{"formula": "Fe3O2F4", "sg": "Pmn21", "xc": "PET-OMat-S (machine-learned potential)", "remark": "not the ground state", "mean atomic volume [Å3/atom]": 11.8}